Crystal  Space group  Method  Result
AlGa5As2Sb4  C222  PET-OMat-S (machine-learned potential)  isotropic shear modulus μ (Hill approximation) 31.13 GPa; VRH-averaged elastic modulus E 76.91 GPa; maximum zone-centre phonon frequency ω_max of the modelled cell 314.8 cm⁻¹; ΔH_mix relative to Ga3AsSb2 (I-4m2) and Al3AsSb2 (I-4m2) 8.240 meV atom⁻¹; isotropic Poisson ratio (VRH) 0.235; empirically estimated Vickers hardness 4.700 GPa
Ni3Sn2Sb2  C2/m  MACE-MPA-0 (machine-learned potential)  isotropic shear modulus μ (Hill approximation) 43.28 GPa; VRH-averaged elastic modulus E 112.3 GPa; isotropic Poisson ratio (VRH) 0.297; speed of sound (longitudinal, polycrystalline) 4.223 km/s; shear sound speed (polycrystalline) 2.267 km/s; θD from the mean sound velocity 284.9 K